Simulation summary

Co-Ni compound CoNi₅ [P4/mmm, No. 123], -0.8% uniaxial strain along [110]
functional: MACE-MPA-0 (machine-learned potential)
energy relative to the unstrained cell: 0.360 meV/atom
uniaxial stress, positive in tension: -1.304 GPa

AsB₂P [I4̄2d, No. 122], +0.8% biaxial strain in the (100) plane
functional: r2SCAN
energy relative to the unstrained cell: 1.742 meV/atom
mean in-plane stress, positive in tension: 2.849 GPa

Ta-Ni compound TaNi₅ [P6̄2m, No. 189], -3% uniaxial strain along [0001]
functional: OFR2
energy relative to the unstrained cell: 10.76 meV/atom
uniaxial stress, positive in tension: -9.530 GPa

cubic boron monoarsenide, +3% uniaxial strain along [001], other dimensions held
functional: PET-MAD-S 1.6 (machine-learned potential)
energy relative to the unstrained cell: 9.740 meV/atom
uniaxial stress, positive in tension: 7.409 GPa

BaNiF6 [R-3m], +2% uniaxial strain along [1-100], other dimensions held
functional: PBEsol
energy relative to the unstrained cell: 1.208 meV/atom
uniaxial stress, positive in tension: 1.358 GPa

calcium pyrotantalate [Fd3̄m, No. 227], -3% uniaxial strain along [111]
functional: MS0
energy relative to the unstrained cell: 11.09 meV/atom
uniaxial stress, positive in tension: -8.818 GPa

cubic spinel Ge₂N₄Si, +2% biaxial strain in the (111) plane
functional: PBEsol
energy relative to the unstrained cell: 14.75 meV/atom
mean in-plane stress, positive in tension: 12.09 GPa

half-Heusler titanium cobalt antimonide, -3% uniaxial strain along [110]
functional: rSCAN
energy relative to the unstrained cell: 10.07 meV/atom
uniaxial stress, positive in tension: -6.350 GPa